First-principles data

C10H10N2S6Zn [C2/c], Zn vacancy | r²SCAN+rVV10 with HSE06 band edges (remark: further charges may be stable) | (0/−) acceptor level above the valence band 2.82 eV | (0/−) acceptor level below the conduction band 0.48 eV | (−/2−) double acceptor level above the valence band 3.04 eV | (−/2−) double acceptor level below the conduction band 0.26 eV
baddeleyite-type hafnium oxide, La–C complex (La_{Hf}–C_{O}) | PBE0 (remark: the host may rearrange around C_O–La_Hf(+5); C_O–La_Hf(+5) may not be converged) | (5+/3+) transition level above the valence band 2.58 eV